Calculated properties

r²SCAN predicts that the He interstitial (He_i) in tetragonal Sc3Ru2Zn (P4/mmm) has a binding energy of one added He atom of -2.11 eV, a volume that one added He atom takes up of 9.7 Å³ and a change of the cell's net moment with one He atom added of 0.00 μB.
r²SCAN gives the He interstitial (He_i) in zeta-Ti4N3 a binding energy of one added He atom of -2.52 eV, a volume that one added He atom takes up of 3.5 Å³ and a change of the cell's net moment with one He atom added of 0.00 μB.